Computed values

When Hf₆RhAl₂ [P6̄2m, #189] is calculated with DFT (r2SCAN), the nearest-neighbour Hf–Rh distance is 2.65 Å and the nearest-neighbour Hf–Al distance is 2.93 Å.
We ran hybrid DFT (HSE06) on C₃H₈CuN₂O₄ [P2₁/c, #14] and found that its theoretical smallest direct band-gap energy E_g,dir is 4.05 eV.
We ran DFT (r2SCAN) on TiFe2Pt [P4/mmm] and found that its ε′(633 nm) is 6.1 and its imaginary permittivity ε″ at 633 nm is 39.
We ran r2SCAN+U+rVV10 on NH₄CoBr₃ [P1̄, #2] and found that its N 2p PDOS per atom integrated over occupied states is 4.2, its normalized first moment of the occupied N 2p projected density of states about the VBM is -8.45 eV, its H 1s PDOS per atom integrated over occupied states is 0.5, its normalized first moment of the occupied H 1s projected density of states about the VBM is -8.45 eV, its Co 3d PDOS per atom integrated over occupied states is 7.3 and its normalized first moment of the occupied Co 3d projected density of states about the VBM is -3.42 eV.
We ran DFT (r2SCAN) on Ba₂LaPt₄Sn₃ [P4̄m2, #115] and found that its average Bader charge of Ba is 1.29 e, its average Bader charge of La is 1.43 e, its average Bader charge of Pt is -1.25 e and its average Bader charge of Sn is 0.34 e.
When Ta₄Nb₃W [Pmna, #53] is calculated with DFT (r2SCAN), the zz component of the W electric-field-gradient tensor in its principal axis system is -2.76 ×10²¹ V/m² and the (V_xx − V_yy)/V_zz at the W site is 0.91.
When LaCr(PO₄)₂ [P3̄, #147] is calculated with r2SCAN+U, the average electron effective mass is 10.00 mₑ.
When CaHAt₂ [P1̄, #2] is calculated with r2SCAN+rVV10, the average volume of calcium atoms by Bader partitioning is 15.2 Å³, the average volume of hydrogen atoms by Bader partitioning is 8.0 Å³ and the average volume of astatine atoms by Bader partitioning is 58.3 Å³.
When Mn2Pd5Ge [Pbam] is calculated with DFT (r2SCAN), the volume per atom is 14.8 A^3/atom.
We ran r2SCAN+rVV10 on Ce₄RuAt₅ [C2/m, #12] and found that its net spin moment is 0.00 μB/atom.
We ran r2SCAN+rVV10 on Na₃Cr₂VTe₆ [C2/m, #12] and found that its nearest-neighbour Cr–Te distance is 2.77 Å, its nearest-neighbour V–Te distance is 2.79 Å and its nearest-neighbour Na–Te distance is 3.16 Å.
When HfTi₃N [Pmn2₁, #31] is calculated with DFT (r2SCAN), the C11 is 295 GPa, the C12 is 68.2 GPa, the C13 is 96.0 GPa, the C22 is 252 GPa, the C23 is 75.3 GPa and the C33 is 270 GPa.
When LiFeGaF6 [P42nm] is calculated with hybrid DFT (HSE06), the theoretical smallest direct band-gap energy E_g,dir is 3.88 eV.
We ran hybrid DFT (HSE06) on ZrNF [P2₁/c, #14] and found that its theoretical smallest direct band-gap energy E_g,dir is 3.76 eV and its theoretical band gap with SOC is 3.29 eV.
We ran r2SCAN+rVV10 on AlSb₂S₄Cl [C2/m, #12] and found that its E_f is -0.75 eV/atom.
When SnTe₂ [P2₁/m, #11] is calculated with r2SCAN+rVV10, the Sn 5s PDOS per atom integrated over occupied states is 1.6, the DOS-weighted average of E − E_F over occupied Sn 5s states is -6.89 eV, the Sn 5p PDOS per atom integrated over occupied states is 2.2, the Te 5s PDOS per atom integrated over occupied states is 1.8, the DOS-weighted average of E − E_F over occupied Te 5s states is -11.19 eV and the Te 5p PDOS per atom integrated over occupied states is 4.2.
We ran r2SCAN+rVV10 on BaNd₂S₄ [Pnma, #62] (remark: 4f levels left out) and found that its energy above hull (E_hull) is 0.0 meV/atom and its ρ_calc is 4.92 g cm⁻³. Measurements on it find a density of 4.83 g/cm³ (CaFe2O4 type, X-ray density).
When WMnB₂ [Amm2, #38] is calculated with DFT (r2SCAN), the nearest-neighbour B–B distance is 1.83 Å, the nearest-neighbour Mn–B distance is 2.26 Å and the nearest-neighbour W–B distance is 2.28 Å.
When Y₃Cu₃Zn [C2/m, #12] is calculated with DFT (r2SCAN), the magnetic polarization J is 0.018 T and the spin polarization at E_F is 1 %.
When Zr₂NiPd [Amm2, #38] is calculated with DFT (r2SCAN), the 450 nm reflectance is 49 %, the 550 nm reflectance is 51 %, the 633 nm reflectance is 53 % and the 650 nm reflectance is 54 %.
When CaV₄O₈ [Cm, #8] is calculated with r2SCAN+U, the splitting between the top valence band and the next same-spin band is 0.18 eV.
When Sr₂NiRh₃ [R3̄m, #166] is calculated with DFT (r2SCAN), the Sr 4d projected DOS at the Fermi level (states/eV per Sr atom) is 0.14, the Ni 3d projected DOS at the Fermi level (states/eV per Ni atom) is 0.66 and the Rh 4d projected DOS at the Fermi level (states/eV per Rh atom) is 1.26.
We ran r2SCAN+rVV10 on CsDyGeBr₆ [P312, #149] and found that its volume per atom is 39.6 A^3/atom.
When Ni₁₅Al₄Sn [P4/mmm, #123] is calculated with DFT (r2SCAN), the resistivity × MFP, worst axis is 23.9 ×10⁻¹⁶ Ω m² and the spin polarisation of the current is 18 %.